Simulation summary

crystal & space group & case & theory & result \\
\hline
orthorhombic TlPS₃ & #71 & (110) facet, film 10.2 angstroms in thickness & HISS & calculated minimum vertical band gap 3.436 eV \\
ScZrPtPd & F-43m & (110) surface, 7.0 Å film & GGA-PBEsol & work function φ 3.71 eV \\
tetragonal BaFeP & #129 & (100) facet, film 11.4 angstroms in thickness & MACE-MPA-0 (machine-learned potential) & γ_surf 0.90 J/m² \\
tetragonal ScAu₄Zn₃ & #123 & - & OFR2 & DOS within ~0.4 eV of EF 0.356 states/eV per atom \\